PBE0-D3(BJ)/SMD//B3LYP-D4 gives the SiF₃-CH₃ + H2O reaction (aqueous, NH₃-assisted, Si-C cleavage, low-k OSG cluster model) (3 further explicit waters, etchant at 1 mol/L, associative path) (remark: this method missed its lab check; the change with temperature is unreliable) a log10 of the Eyring rate constant per bond (s⁻¹) at 80 °C and 1 M etchant of -8.2.

DFT (LDA) gives tetragonal ZrO₂ (P42/nmc) whose cation sites are 3.12% Y and 3.12% Ga and whose O sites are 1.56% vacant for charge compensation (stress-free, one quasi-random Zr30YGaO63 cell) (remark: not checked against measurements) a shortest axis of the pseudocubic unit cell of 5.035 Å, a pseudocubic lattice parameter bpc, with apc ≤ bpc ≤ cpc of 5.040 Å and a pseudocubic long-axis length of 5.098 Å.

HSE06 ΔSCF on r2SCAN+rVV10 geometries predicts that an N atom (in C2H7AlN; bonded to 2 H and Al; accepting an H bond from O) of the adsorbed product of the step O-AlEt2* + NH3 → O-AlEt(NH2)* + C2H6 (earlier: AlEt3 monomer binds at O-H and loses Et as C2H6) on α-cristobalite SiO₂(101) surface with 4.9 single silanol groups per nm² (coverage 0.61 per nm²) (remark: not checked against measurements; the product may have lower forms) has a N 1s core-level shift with respect to N bound to 3 H atoms in gaseous NH₃ of -1.62 eV.

rev-vdW-DF2 gives loss of one H atom from adsorbed CH₃NH to the surface, forming CH₃N* and H*, on Al-terminated RuAl(100) a stretched N-H bond length in the TS geometry (bond breaking) of 1.50 Å, a TS imaginary mode frequency with a frozen slab (absolute value) of 1066 cm-1, a net Bader charge of the adsorbate at the transition state of -1.38 e and a ΔZPE‡ (forward) of -0.22 eV.

r2SCAN+rVV10 gives the reaction Si-O + HCl → Si-Cl + H-O of one molecule with one Si-O bond in organosilica glass (SiCOH) with equimolar CH3 and Si (model composition Si₂₂C₂₂O₃₃H₆₆) (at one 1.61 Å bond picked as typical, with the attacked Si bonded to 3 O and 1 C, and the leaving O to 2 Si at an angle of 149° to the bond, in the product) (remark: the glass is a bond-switching model) a Bader charge on the attacked Si atom of 3.05 e, a net Bader charge on the departing O of -1.47 e, a Bader effective charge of the Cl atom originating from the molecule of -0.77 e and a Bader charge on the transferred H atom of 0.64 e.

rev-vdW-DF2 on r2SCAN+rVV10 geometries gives one NO molecule in OSG network (SiCOH) of composition Si₃₂C₁₆O₄₈H₃₂ whose bridging units are 25% CH₂ (remark: not checked against measurements; the glass is a bond-switching model; the search can miss sites where the gas takes an electron or reacts) an activation energy for permeation, from the gas phase to the top of the easiest path through the glass (median of 5 cells) of 0.47 eV.

optB88-vdW//rev-vdW-DF2 gives the reaction Pt(CH2CHCH2)* → Pt(CH2CHCH)* + H* on Pt(111) (remark: the same calculation in rev-vdW-DF2 missed its lab check; the barrier may be too low, as DFT didn't follow the whole path) an activation energy (Ea) relative to the adsorbed reactant state of 0.78 eV.

rev-vdW-DF2 predicts that splitting of IrH(PF₃)₃* into IrH(PF₃)₂* + PF₃* on the mixed aluminum/iridium-terminated IrAl(110) surface (remark: this method missed its lab check; the barrier may be too low, as DFT didn't follow the whole path) has an activation energy (Ea) relative to the adsorbed reactant state of 0.82 eV.